Calculated properties

Calculations on Mg3Hf4N8 (space group R-3m) with r²SCAN yield a modulus of rigidity (G) of 104 GPa and a Young's modulus of 258 GPa.
With r²SCAN, we obtain for a Ca₇Ta₁₆TeO₄₈(201̄) slab (space group Cm, no. 8) (remark: perhaps lowered by a distortion) a γ_surf of 1.1 J m⁻².
With r²SCAN, we obtain for Mo₄SiB₂ (space group Cmmm, no. 65) a crystal density of 8.53 g cm⁻³, a formation energy with respect to competing phases of 126 meV per atom, a cohesive energy of 5.99 eV atom⁻¹ and a density of states at the Fermi energy of 0.55 per eV per atom.
Calculations on a CsIn₃Br₆(001) slab (space group Pnnm, no. 58) with r²SCAN (remark: on (001), next to Br and In) yield a kinetic barrier to dissociation of surface-bound H₂ with the r2SCAN meta-GGA of 1.12 eV, a ΔE‡_diss from H₂(g) (r²SCAN) of 1.06 eV, an E_ads(dissociated H₂, adjacent fragments, r2SCAN) of 0.99 eV and a H₂ dissociation TS energy (r2SCAN) of 1.06 eV.
Calculations on a neutral O vacancy in NaCu2Ta4O12 (space group Pmmn) (O-rich) with r²SCAN yield a formation energy of 4.0 eV.
Calculations on a Ca atom occupying a La lattice site (Ca_{La}) in RbKLa₂S₄ (space group Pnma, no. 62) with r²SCAN+rVV10, against HSE06's band edges yield an acceptor transition level of the dopant relative to the valence-band maximum of 0.80 eV and a deepest defect level measured from the nearest band edge of 0.80 eV.
With r²SCAN, we obtain for RhTi₄Se₈ (space group P3̄m1, no. 164) a crystal density of 5.76 g cm⁻³, a formation energy with respect to competing phases of 10 meV per atom, a cohesive energy of 4.61 eV atom⁻¹ and a density of states at the Fermi energy of 0.48 per eV per atom.
With HSE06, we obtain for Cu2TiO3 (space group P63/mmc) (no spin) a V/N of 26 Å³/atom.
Calculations on CsPd₂AlGe (space group I4/mmm, no. 139) with r²SCAN+rVV10 yield a modulus of rigidity (G) of 18 GPa and a Young's modulus of 46 GPa.
Calculations on Zr₂TeI₂ (space group P6̄2c, no. 190) with rev-vdW-DF2 yield a crystal density of 6.53 g cm⁻³, a formation energy with respect to competing phases of 16 meV per atom and a density of states at the Fermi energy of 0.11 per eV per atom.
Calculations on Cu₁₁Se₆ (space group P1̄, no. 2) with r²SCAN yield a bulk modulus K of 26 GPa.
With PBEsol, we obtain for RbY4Ge5 (space group Cmcm) a formation energy per atom of -0.8 eV atom⁻¹.
With r²SCAN, we obtain for a Bi₁₂RhTa₂ReO₂₈(001) slab (space group P1, no. 1) (remark: may be polar) a γ_surf of 0.6 J m⁻².
With vdW-DF-cx, we obtain for CsRbHg (space group R3m) a barrier height for layer gliding of 0.67 meV/Å² and a sliding barrier ΔE_slide (larger value if there are two inequivalent gaps) of 0.67 meV/Å².
With r²SCAN, we obtain for AlSiCN (space group Pmn2₁, no. 31) a formation energy per atom of -0.9 eV atom⁻¹.
With r²SCAN+rVV10, we obtain for Ga₁₂SbAs₂P₉ (space group Cm, no. 8) a modulus of rigidity (G) of 53 GPa.
Calculations on a ZrRuIrGa(011) slab (space group Pmmm, no. 47) with r²SCAN yield a WF of 4.2 eV.
With r²SCAN+rVV10, we obtain for MgAl2SnSb4 (space group I-4) a formation energy per atom of -0.2 eV atom⁻¹.
Calculations on Y₃GeC (space group Pnma, no. 62) with PBEsol yield a modulus of rigidity (G) of 37 GPa and a Young's modulus of 98 GPa.
With r²SCAN+D4, we obtain for Sc₆NbTe₇Br₇ (space group C2, no. 5) (remark: the magnetic order is undecided) a maximum local magnetic moment of 1.29 μB, a magnetic polarization J of 0.04 T and a magnetic energy difference ΔE = E_other − E_FM (lowest-energy other order) of 0.0 meV per magnetic atom.
Calculations on Re2Pt2N (space group P63/mmc) with r²SCAN yield a modulus of rigidity (G) of 119 GPa and a Young's modulus of 320 GPa.
Calculations on Li₁₅Ni₂Co₁₅C₆₄O₆₄ (space group R3m, no. 160) with HSE06 yield a calculated band gap of 2.2 eV.
Calculations on a tetragonal Mg₂TiO₄(210) slab with PBEsol yield a γ_surf of 1.4 J m⁻².
Calculations on CuAu-ordered InAlAs2 (space group P-4m2) with r²SCAN yield a formation energy per atom of -0.5 eV atom⁻¹.